First-principles data

HSE06 gives a S substitutional on O next to a Ga vacancy in beta-Ga2O3 (C2/m) (Ga site of CN 4 (mean Ga–O 1.84 Å) plus O site of CN 4 (mean O–Ga 2.01 Å), net spin 1 μB at charge +2, 0 μB at charge +1, metastable at charges +2 and +1) (remark: it has rearranged away from the named sites; one charge is never the lowest (negative U); the same atoms are lower as another defect; such values missed their lab check) a ΔE_rel at q = +2, initial geometry q = +1 of 1.19 eV, a Huang–Rhys factor S for relaxation in charge state +2 from the geometry of charge state +1 of 32, an effective phonon energy at charge +2, +2/+1 configuration coordinate of 32 meV, a ΔE_rel at q = +1, initial geometry q = +2 of 1.35 eV, a Huang–Rhys factor S for relaxation in charge state +1 from the geometry of charge state +2 of 33 and an effective phonon energy at charge +1, +2/+1 configuration coordinate of 35 meV.